With PET-OMAD-S (machine-learned potential), we obtain for Ga4S5Se2TeTl4 (space group No. 6) a frequency of the highest optical mode at Γ in the computed cell of 349.0 1/cm.

With PBEsol, we obtain for Cd2HgSSe2 (space group No. 156) a frequency of the highest optical mode at Γ in the computed cell of 280.2 1/cm and a mixing energy relative to Cd2HgS3 and Cd2HgSe3 in the P3m1 structure of -0.864 meV per atom.